At the PBEsol, quasi-harmonic to first order level, Nb3Ga2 (space group P4/mbm) shows an αL (directional mean, 300 K, PBEsol) of 7.1 ×10⁻⁶ K⁻¹, an average linear thermal expansion coefficient from 300 to 1000 K calculated with PBEsol of 7.6 ×10⁻⁶ K⁻¹, a thermodynamic Gruneisen parameter γth from PBEsol at T = 300 K of 1.63 and a thermal pressure coefficient αK_T at 300 K (PBEsol) of 3.84 MPa/K.

At the PBEsol level, ThTe (space group Pm-3m, cubic) shows a ρ(300 K) of 7 uOhm cm.